post-reactive complex for NbBr<sub>5</sub> + Zn(C<sub>2</sub>H<sub>5</sub>)<sub>2</sub> → Nb(C<sub>2</sub>H<sub>5</sub>)Br<sub>4</sub> + Zn(C<sub>2</sub>H<sub>5</sub>)Br (ligand exchange, gas phase), total electron spin 0
functional: ωB97X-D3(BJ)
Zn-Br bond distance (bond that forms during the reaction): 2.44 angstrom
MBO(Zn–Br) for the bond formed during the reaction: 0.54